DFT results

| Compound | Case | Functional | Remark | Transition level below conduction band (+1/-1) [eV] |
|---|---|---|---|---|
| nitrogen-on-oxygen substitutional defect in InGaZnO4 (amorphous, low density, 5.24 g/cm³) | where the host O had bonds of 1.82 Å to Ga, 1.90 Å to Zn and 2.11 Å to In | r2SCAN | a learned potential made the glass; not checked against measurements, and a related check on crystals missed; the RPA puts such levels lower in energy; one site in one model; includes a lasting rearrangement of the glass | 0.97 |